First-principles data

| crystal | symmetry | theory | magnetic moment [μB per atom] |
|---|---|---|---|
| CsCuIrBr6 | C2 | r2SCAN+rVV10 | 0.11 |
| alpha-cerium disulfide | - | DFT-r2SCAN | 0.33 |
| Li8Mn2Pd2O11 | P1 | r2SCAN+U | 0.26 |
| Ti2Fe4Ga3 | P-3m1 | DFT-r2SCAN | 0.00 |